GaAs(110) with full OH coverage of the surface Ga sites and full H coverage of the surface As sites (one per site), reaction O-H* + ZnEt2 → O-ZnEt* + C2H6 (first ligand exchange), 1.35 nm² supercell by RPBE//r2SCAN+rVV10 (remark: not checked against measurements) => adsorption energy before reaction (negative if bound) 0.39 eV, reaction energy (from the separated reactants to the separated products) -0.70 eV, reaction energy (from the separated reactants to the adsorbed products, before desorption) -0.53 eV, desorption energy of the gaseous product -0.17 eV